{"compound": "Na2VOF5", "space_group": "P31", "method": "PBE+U", "energy of formation [eV per atom]": -2.9}
{"compound": "Zr₂PbSiO₈", "space_group": "I4̄m2", "method": "r²SCAN", "remark": "doubtful: it includes the strain energy of another functional's geometry", "energy of formation [eV per atom]": -2.7}
{"compound": "AlPS₄", "space_group": "I222", "method": "PBE+D3(BJ)", "energy of formation [eV per atom]": -0.6}
{"compound": "AlBNSb", "space_group": "P6̄m2", "method": "PBE+D3(BJ)", "energy of formation [eV per atom]": 0.3}
{"compound": "NaBS₂", "space_group": "R3m", "method": "PET-OMat-S (machine-learned potential)", "energy of formation [eV per atom]": -0.3}
{"compound": "W₂Mo₂S₇Se", "space_group": "Pm", "method": "SevenNet-0 (machine-learned potential)", "remark": "doubtful: it includes the strain energy of another functional's geometry", "energy of formation [eV per atom]": -0.9}
{"compound": "CdZn2Se2Te", "space_group": "Imm2", "method": "GGA-PBEsol", "energy of formation [eV per atom]": -0.3}
{"compound": "CoCuIn₂", "space_group": "P4/mmm", "method": "r²SCAN", "remark": "not the ground state; doubtful: it includes the strain energy of another functional's geometry", "energy of formation [eV per atom]": 0.1}